HSE06 hybrid DFT run on wurtzite aluminum nitride, defect pair of a Mg-for-Al substitution and a Zr-for-Al substitution, charge +1, spin 1/2, about Cs symmetry, nucleus: Al with 4 N at 1.87 to 1.91 Å, 1.91 Å from the atom with the most spin (remark: the isotropic part lacks core polarization) finished: ²⁷Al principal hyperfine constant Aii (smallest in magnitude) = -24.2 MHz, ²⁷Al principal hyperfine constant Aii (middle in magnitude) = -26.9 MHz, largest-magnitude principal value of the ²⁷Al hyperfine tensor = -27.8 MHz
HSE06 hybrid DFT run on corundum (aluminum oxide), defect pair of a N-for-O substitution and a Zr-for-Al substitution, charge +1, spin 1/2, about C1 symmetry, nucleus: Al with 5 O at 1.86 to 2.00 Å and 1 N at 1.91 Å, 1.91 Å from the atom with the most spin (remark: the isotropic part lacks core polarization) finished: ²⁷Al principal hyperfine constant Aii (smallest in magnitude) = -18.0 MHz, ²⁷Al principal hyperfine constant Aii (middle in magnitude) = -21.6 MHz, largest-magnitude principal value of the ²⁷Al hyperfine tensor = -21.8 MHz